DFT results

According to r2SCAN, cubic intermetallic MnCu7 (space group Fm-3m) has an average linear TEC at T = 1000 K of 16.4 ×10⁻⁶ K⁻¹. According to r2SCAN, trigonal strontium bismuth oxide SrBi2O6 (space group P-31m) has an average linear TEC at T = 1300 K of 8.7 ×10⁻⁶ K⁻¹. At the r2SCAN+rVV10 level, cubic mercury beryllium telluride Hg3BeTe4 (space group P-43m) shows an average linear TEC at T = 100 K of 4.0 ×10⁻⁶ K⁻¹, an average linear TEC at T = 200 K of 6.3 ×10⁻⁶ K⁻¹, an average linear TEC at T = 300 K of 7.1 ×10⁻⁶ K⁻¹, an average linear TEC at T = 400 K of 7.4 ×10⁻⁶ K⁻¹, an average linear TEC at T = 500 K of 7.6 ×10⁻⁶ K⁻¹ and an average linear TEC at T = 700 K of 7.7 ×10⁻⁶ K⁻¹. According to r2SCAN+rVV10, cubic ordered AlSb0.25As0.75 (space group P-43m) has an average linear TEC at T = 100 K of 0.9 ×10⁻⁶ K⁻¹, an average linear TEC at T = 200 K of 3.5 ×10⁻⁶ K⁻¹, an average linear TEC at T = 300 K of 4.5 ×10⁻⁶ K⁻¹, an average linear TEC at T = 400 K of 5.0 ×10⁻⁶ K⁻¹, an average linear TEC at T = 500 K of 5.2 ×10⁻⁶ K⁻¹ and an average linear TEC at T = 700 K of 5.4 ×10⁻⁶ K⁻¹. According to r2SCAN, Ta5Ni4P4 (space group I4/m) has an average linear TEC at T = 1000 K of 8.5 ×10⁻⁶ K⁻¹ and an average linear TEC at T = 1300 K of 8.5 ×10⁻⁶ K⁻¹. At the r2SCAN+rVV10 level, wurtzite CdS (space group P63mc) shows an average linear TEC at T = 1300 K of 3.8 ×10⁻⁶ K⁻¹. According to r2SCAN, perovskite calcium stannate has an average linear TEC at T = 1000 K of 10.0 ×10⁻⁶ K⁻¹ and an average linear TEC at T = 1300 K of 10.1 ×10⁻⁶ K⁻¹. At the r2SCAN level, Ca2AlNbO6 (space group P21/c) shows an average linear TEC at T = 100 K of 3.2 ×10⁻⁶ K⁻¹, an average linear TEC at T = 200 K of 6.7 ×10⁻⁶ K⁻¹, an average linear TEC at T = 300 K of 8.4 ×10⁻⁶ K⁻¹, an average linear TEC at T = 400 K of 9.3 ×10⁻⁶ K⁻¹, an average linear TEC at T = 500 K of 9.8 ×10⁻⁶ K⁻¹ and an average linear TEC at T = 700 K of 10.3 ×10⁻⁶ K⁻¹.